Task: estimate the PBEsol on HSE06 geometries result for a pair made of Sc on the Ga site and Zn on the Ga site in gallium nitride (GaN) (charge 0, spin 1/2, about Cs symmetry, nucleus: Sc with 4 N at 2.06 Å, part of the defect, 5.05 Å from the atom with the most spin) (remark: not checked against measurements).
Answer: CQ(⁴⁵Sc) -4.97 MHz

Q: What does r2SCAN on HSE06 geometries give for a pair made of Sc on the Zr site and H at an interstitial site in m-zirconia (charge +1, spin 1/2, about C1 symmetry, nucleus: Sc with 7 O at 2.11 to 2.27 Å and 1 H at 2.28 Å, part of the defect, 2.27 Å from the atom with the most spin) (remark: not checked against measurements; a lower, rearranged state exists)?
A: The CQ(⁴⁵Sc) is 9.58 MHz.

Task: estimate the DD-PBE0 on HSE06 geometries result for Ga on Mg's site next to Sc on Mg's site in MgO (space group Fm-3m) (charge +1, spin 1/2, about C2v symmetry, nucleus: Sc with 6 O at 2.09 to 2.12 Å, part of the defect, 3.07 Å from the atom with the most spin) (remark: not checked against measurements; this charge is never the stable one).
Answer: CQ(⁴⁵Sc) -7.42 MHz

Task: estimate the r2SCAN on HSE06 geometries result for a pair made of Sc on the Si site and interstitial C in 4H-silicon carbide (space group P6₃mc, No. 186) (4H polytype, charge 0, spin 1/2, on the quasi-cubic site of Si, about Cs symmetry, nucleus: Sc with 6 C at 2.09 to 2.61 Å, part of the defect, 2.34 Å from the atom with the most spin) (remark: not checked against measurements).
Answer: CQ(⁴⁵Sc) -29.7 MHz

Q: What does hybrid DFT (HSE06) give for Sc on Hf's site next to interstitial Cu in monoclinic HfO2 (space group P21/c) (charge -1, spin 1/2, about C1 symmetry, nucleus: Sc with 7 O at 2.11 to 2.31 Å and 1 Cu at 2.58 Å, part of the defect, 2.58 Å from the atom with the most spin) (remark: not checked against measurements; this charge is never the stable one; the sign means little, as η is near 1)?
A: The CQ(⁴⁵Sc) is 10.5 MHz and the η is 0.92.